Calculated properties

compound & case & method & remark & soft-mode frequency along a [cm-1] & soft-mode frequency along b [cm-1] & soft-mode frequency along c [cm-1] & soft-mode share of the ionic permittivity along a & soft-mode share of the ionic permittivity along b & soft-mode share of the ionic permittivity along c \\
\hline
perovskite (SrTiO3)_8 containing 1 Sr-site Ca and 1 Ti-site Zr & stress-free P1 structure, one SQS configuration, axes of the pseudocubic cell with a ≤ b ≤ c & DFT-LDA & the same calculation in r2SCAN+rVV10 missed its lab check; the perovskite cell's tilts and polarity may come from its cation order; the cell is polar, so this may be a frozen ferroelectric's response; omits the quantum motion that keeps real SrTiO3 non-polar & 92 & 52 & 144 & 0.14 & 0.21 & 0.16 \\
perovskite (SrTiO3)_8 containing 2 Sr-site Nd and 2 Ti-site Al & one quasi-random cell, stress-free, space group Amm2, pseudocubic axes a ≤ b ≤ c & DFT-LDA & the same calculation in r2SCAN+rVV10 missed its lab check; functionals disagree on whether it's polar; the cell is polar, so this may be a frozen ferroelectric's response; omits the quantum motion that keeps real SrTiO3 non-polar & 62 & 58 & 58 & 0.85 & 0.14 & 0.14 \\